Computed values

compound  system  theory  remark  binding energy of H relative to a free H atom (positive if bound), charge state 0 before and after binding [eV]  energy gained on binding a free H atom with the Fermi level at the top of the 4H-SiC valence band [eV]  binding energy relative to an isolated H atom with the Fermi level at midgap of 4H-SiC (positive = bound) [eV]  hydrogen binding energy referenced to the isolated atom in the n-type limit (Fermi energy at the CBM of 4H-SiC, positive if favorable) [eV]
silicon dangling bond (three carbon neighbors) with added hydrogen near the interface between Al2O3 and the (0001) face of 4H-SiC  depth 0.9 Å in the 4H-SiC, Al2O3 on Si-face (0001), interface 1  HISS  one site in one model; a lower structure may be missing; the same calculation in HSE06 missed its lab check  3.83  1.86  3.70  3.16